Task: estimate the DFT-PBEsol result for Hf2PtNiSn2 (space group R3m, No. 160).
Answer: hole effective mass m_h* harmonically averaged over directions 0.521 m₀

Task: estimate the DFT-r2SCAN result for dhcp aluminium (remark: without LO-TO splitting).
Answer: top zone-centre optical mode 348 cm-1

Q: What does PBE+D3(BJ) give for HgZnBiI (space group P3m1)?
A: The cell volume per atom is 35.4 Å³ per atom.

Task: estimate the DFT (LDA) result for Al4PAs3 (space group Amm2, No. 38).
Answer: hole effective mass m_h* harmonically averaged over directions 0.260 m₀, shear modulus (VRH average) 44.37 GPa, Hill Young's modulus E_H 111.8 GPa, polycrystalline Poisson's ratio ν (Hill average) 0.260 and Vickers hardness (empirical model) 6.700 GPa

Q: What does DFT-PBE give for Tl6GaSb (space group P-6m2, No. 187)?
A: The formation enthalpy is 0.05 eV atom⁻¹.

Q: What does PBE+D3(BJ) give for NbMoS2Se2 (space group P3m1, No. 156)?
A: The cell volume per atom is 19.2 Å³ per atom.

Q: What does optB88-vdW give for an ultrathin sheet of HfZrS4 (in-plane uniaxial ε = +3%, ⊥ shortest lattice translation, other dimensions kept constant)?
A: The hole effective mass m_h* harmonically averaged over directions is 0.259 m₀, the strain energy per atom is 8.668 meV per atom and the uniaxial stress as force per unit width (positive for tension) is 2.360 N/m.

Task: estimate the MS2 result for HfZr2SiO8 (space group C2/m, No. 12) (-2% uniaxial deformation along [100]).
Answer: cell volume per atom 11.3 Å³ per atom

Q: What does DFT-PBE give for an ultrathin sheet of MoReS4?
A: The work function Φ is 4.51 eV.

Q: What does MACE-MPA-0 (machine-learned potential) give for Mg3SnO4 (space group Cm)?
A: The cell volume per atom is 13.9 Å³ per atom.

Task: estimate the PBE+D4 result for Al5InGa2P2As6 (space group Pm) (remark: doubtful: the result may have an error that comes from the set-up or the analysis).
Answer: electron band mass 0.16 m₀

Q: What does LDA (VWN) give for Y3Ni13B2 (space group P6/mmm, No. 191) (ε_biax = +1.5% in the (0001) plane)?
A: The total magnetic moment per atom is 0.00 μB/atom.
As measured, unstrained Y3Ni13B2 (phase not stated) has a saturation moment per atom of 0.0139 μB (5 K, in 5 T, weak ferromagnetism).

Task: estimate the PET-MAD-S 1.6 (machine-learned potential) result for ZrSi2NbN4 (space group Cmmm) (remark: without LO-TO splitting).
Answer: top zone-centre optical mode 629 cm-1

Task: estimate the DFT-PBE result for VPt2NiSi2 (space group Pmc21, No. 26) (at the lattice parameters of VCo2NiSi2).
Answer: mean nearest-neighbour distance 2.236 Å and mean bond length between the Pt site and its 4 nearest neighbours 2.295 Å

Task: estimate the DFT-PBE result for MoGeSi (space group P4/mmm) (-0.75% biaxial strain in the (001) plane).
Answer: average DOS within approximately ±0.2 eV of the Fermi level 0.168 states/eV per atom, strain energy per atom 2.287 meV per atom and avg. in-plane stress (+ = tension) -3.213 GPa

Q: What does SevenNet-l3i5+D3(BJ) (machine-learned potential) give for InGa3Te4 (space group P3m1) (+1.5% uniaxial strain along [1-100])?
A: The cell volume per atom is 31.1 Å³ per atom.